First-principles data

compound	symmetry	case	functional	remark	result
GaN	F-43m	in tension along [110], other stresses relaxed	r2SCAN	this method missed its lab check	ideal tensile strength (first peak of the true stress) 35.0 GPa; ratio of the ideal strength to the Young's modulus 0.119
AlAs	F-43m, cubic	under uniaxial tension along [221], all other stress components relaxed	PBEsol	the same calculation in r2SCAN missed its lab check	ideal tensile strength (first peak of the true stress) 14.2 GPa
Ru	P63/mmc, hexagonal	ordered alloy with lead at a site fraction x = 1/16 on the ruthenium sublattice, Ru15Pb (P-6m2), uncharged cell, stretched in the [0001] direction with all other strains free to relax	r2SCAN	not checked against measurements; run without spin, though a magnetic state lies lower at the highest stress; earlier instabilities weren't tested; the pure host has one before its peak	ideal tensile strength (first peak of the true stress) 28.3 GPa; engineering tensile strain at the peak stress 12.5 %; change in the ideal tensile strength from the pure host's -37.8 %
Hf	P63/mmc, hexagonal	under uniaxial tension along [2-1-10], all other stress components relaxed	PBEsol	the same calculation in r2SCAN missed its lab check	ideal tensile strength (first peak of the true stress) 5.34 GPa
SrF2	Fm-3m, cubic	CaF2-type, under uniaxial tensile stress along [111]	PBEsol	the same calculation in r2SCAN missed its lab check	ideal tensile strength (first peak of the true stress) 6.40 GPa
NaCl	Fm-3m, cubic	under uniaxial tension along [100], all other stress components relaxed	RPBE	the same calculation in r2SCAN missed its lab check; in r2SCAN an instability sets in before the peak	ideal tensile strength (first peak of the true stress) 1.62 GPa
NbSi2	P6222	C40 structure, in tension along [10-10], other stresses relaxed	RPBE	the same calculation in r2SCAN missed its lab check	ideal tensile strength (first peak of the true stress) 23.5 GPa
SiC	P63mc	6H polytype, in tension along [2-1-10], other stresses relaxed	RPBE	the same calculation in r2SCAN missed its lab check	ideal tensile strength (first peak of the true stress) 52.6 GPa
ZrO2	P42/nmc	tetragonal structure, in tension along [110], other stresses relaxed	HSE06 on r2SCAN geometries	the same calculation in r2SCAN missed its lab check; in r2SCAN an instability sets in before the peak	ideal tensile strength (estimated at r2SCAN's peak strain) 104.7 GPa
InAs	F-43m	under a constant hydrostatic pressure of 4 GPa, in tension along [111], other stresses relaxed, stress and strain counted from the hydrostatic state	HSE06 on r2SCAN geometries	not checked against measurements	ideal tensile strength (estimated at r2SCAN's peak strain) 15.3 GPa
interstitial B at the Σ5 (310)[001] symmetric tilt grain boundary in CsCl-type NiAl	-	one B atom per 0.52 nm² of GB area, tension normal to the GB at 0 K, lateral lattice parameters fixed, 112-site bicrystal, minimum width 5.7 Å, GB spacing 13 Å	PBEsol	not checked against measurements; usually a few % past an instability	ideal tensile strength (the highest normal stress) 21.9 GPa
Mo	Im-3m, cubic	ordered alloy with antimony at a site fraction x = 1/16 on the molybdenum sublattice, charge-neutral Mo15Sb cell with Pm-3m symmetry, uniaxial tensile loading along [100], all other stress components relaxed to zero	PBEsol	not checked against measurements; earlier instabilities weren't tested	ideal tensile strength (first peak of the true stress) 22.6 GPa; engineering tensile strain at the peak stress 12.5 %; change in the ideal tensile strength from the pure host's -24.9 %